{"formula": "bond scission of adsorbed RhCl₂ that gives RhCl* and Cl* on rhodium (111)", "xc": "rev-vdW-DF2", "remark": "this method puts whole depositions too far uphill", "reaction energy relative to isolated adsorbed species, without coadsorbate interactions [eV]": 0.17}